## NbTi$_2$Si$_3$C$_6$ in P3m1, scandium substituting for titanium (site 1 of 2), site fraction 1/6
r²SCAN results
a: 3.217 angstrom
unit-cell parameter c: 16.16 angstrom
avg. dopant–NN distance (4 neighbors): 2.186 angstrom
ΔV/V (per-atom volumes): 1.180 %

## YTaN2O in Pmc21, Zr substituting for Y (next to 6 N and 2 O), 1 in 8
r²SCAN results
a: 7.855 angstrom
b-axis length: 5.486 angstrom
unit-cell parameter c: 5.665 angstrom
avg. dopant–NN distance (8 neighbors): 2.434 angstrom
ΔV/V (per-atom volumes): -0.883 %

## TiCuAl4 in I4/mmm
PBEsol results
a: 6.319 angstrom
unit-cell parameter c: 5.478 angstrom

## Ti$_6$CuNi in P4/mmm
r²SCAN results
a: 2.917 angstrom
unit-cell parameter c: 7.245 angstrom
mass density: 5.514 g/cc
⟨d$_{NN}$⟩: 2.694 angstrom
Cu–neighbour distance averaged over the 12 closest atoms: 2.733 angstrom
Ni–neighbour distance averaged over the 12 closest atoms: 2.733 angstrom

## Ti$_3$MnPt$_{12}$ in P4/mmm
PBEsol results
a: 3.895 angstrom
unit-cell parameter c: 15.57 angstrom

## wurtzite GaN in P63mc, Ti substituting for Ga, 1 in 24
r²SCAN results
a: 3.192 angstrom
unit-cell parameter c: 5.189 angstrom

## Hf$_6$NO in P$\bar{3}$1c, zirconium substituting for hafnium, 2.78% Zr doping
r²SCAN results
a: 5.565 angstrom
unit-cell parameter c: 10.30 angstrom
avg. dopant–NN distance (2 neighbors): 2.264 angstrom
ΔV/V (per-atom volumes): 0.129 %

## Y2ZrSb3 in I4/mmm, Pb substituting for Sb (next to 2 Y and 4 Zr), 1 in 15
r²SCAN results
a: 4.301 angstrom
unit-cell parameter c: 18.21 angstrom
avg. dopant–NN distance (6 neighbors): 3.057 angstrom
ΔV/V (per-atom volumes): 0.273 %